A vacancy on the boron sublattice (V_B) in BN (boron nitride) (F-43m, #216) (charge -2, spin 1/2, about C3v symmetry, nucleus: B with 4 N at 1.56 Å, 3.83 Å from the atom with the most spin, mean of 3 alike) was studied in DD-PBE0 on HSE06 geometries, where its isotropic ¹¹B hyperfine coupling constant equals 1.80 MHz, its ¹¹B anisotropic hyperfine constant b (A∥ = a + 2b) equals 0.84 MHz, its ¹¹B quadrupolar coupling constant CQ equals 0.06 MHz and its local spin population from Voronoi analysis equals 0.004 electrons.

The complex formed by substitutional boron on the silicon site and an interstitial copper atom (B_Si–Cu_i) in alpha-quartz silica (charge +1, spin 1/2, about C1 symmetry, nucleus: B with 4 O at 1.39 to 1.59 Å and 1 Cu at 2.53 Å, part of the defect, 2.53 Å from the atom with the most spin) was studied in DD-PBE0 on HSE06 geometries, where its isotropic ¹¹B hyperfine coupling constant equals -2.00 MHz, its ¹¹B anisotropic hyperfine constant b (A∥ = a + 2b) equals 1.40 MHz, its ¹¹B quadrupolar coupling constant CQ equals -1.75 MHz and its local spin population from Voronoi analysis equals -0.002 electrons.

The complex formed by substitutional boron on the silicon site and substitutional carbon on the silicon site (B_Si–C_Si) in β-silicon nitride (charge +1, spin 1, about Cs symmetry, nucleus: B with 4 N at 1.55 to 1.61 Å, part of the defect, 1.61 Å from the atom with the most spin) was studied in DD-PBE0 on HSE06 geometries, where its isotropic ¹¹B hyperfine coupling constant equals -14.5 MHz, its ¹¹B anisotropic hyperfine constant b (A∥ = a + 2b) equals 2.74 MHz, its ¹¹B quadrupolar coupling constant CQ equals 1.02 MHz and its local spin population from Voronoi analysis equals -0.018 electrons.

The complex formed by substitutional boron on the silicon site and an interstitial hydrogen atom (B_Si–H_i) in 4H-silicon carbide (4H polytype, charge -1, spin 1/2, on the hexagonal site of Si, about C3v symmetry, nucleus: B with 3 C at 1.66 to 1.67 Å and 1 H at 1.71 Å, part of the defect and with the most spin) was studied in PBEsol on HSE06 geometries, where its isotropic ¹¹B hyperfine coupling constant equals 39.1 MHz, its ¹¹B anisotropic hyperfine constant b (A∥ = a + 2b) equals 19.2 MHz, its ¹¹B quadrupolar coupling constant CQ equals 1.81 MHz and its local spin population from Voronoi analysis equals 0.263 electrons.

Within HSE06, the complex formed by substitutional boron on the silicon site and an interstitial hydrogen atom (B_Si–H_i) in Si2N2O (disilicon dinitride oxide) (Cmc21, #36) (charge +1, spin 1/2, about C1 symmetry, nucleus: B with 1 O at 1.43 Å and 3 N at 1.52 to 1.70 Å, part of the defect, 1.64 Å from the atom with the most spin) (remark: in a test radical the isotropic part was over 25% off the all-electron value) is found to have an isotropic ¹¹B hyperfine coupling constant of -16.1 MHz and a ¹¹B anisotropic hyperfine constant b (A∥ = a + 2b) of 1.91 MHz.

Within r²SCAN on HSE06 geometries, the complex formed by a substitutional boron atom and a substitutional indium atom (B_Si–In_Si) in Si (silicon) (charge -1, spin 1/2, about C3v symmetry, nucleus: B with 3 Si at 2.04 Å and 1 In at 2.46 Å, part of the defect and with the most spin) (remark: in a test radical the isotropic part was over 25% off the all-electron value) is found to have an isotropic ¹¹B hyperfine coupling constant of 44.2 MHz and a ¹¹B anisotropic hyperfine constant b (A∥ = a + 2b) of 17.1 MHz.

Within HSE06, the complex formed by a substitutional boron atom and the vacancy (B_Ge–V_Ge) in Ge (germanium) (at the measured lattice, charge 0, spin 1/2, about Cs symmetry, nucleus: B with 3 Ge at 2.08 Å, part of the defect, 4.39 Å from the atom with the most spin) (remark: sensitive to the k-mesh; in a test radical the isotropic part was over 25% off the all-electron value) is found to have an isotropic ¹¹B hyperfine coupling constant of 1.49 MHz and a ¹¹B anisotropic hyperfine constant b (A∥ = a + 2b) of 0.26 MHz.